Computed values

We ran optB86b-vdW on Sc2Al2AsS3 (Imm2) (remark: doubtful: it includes the strain energy of another functional's geometry) and found that its enthalpy of mixing ΔH_mix from the I4/mmm end members Sc4AsS3 and Al4AsS3 is 91.85 meV atom⁻¹.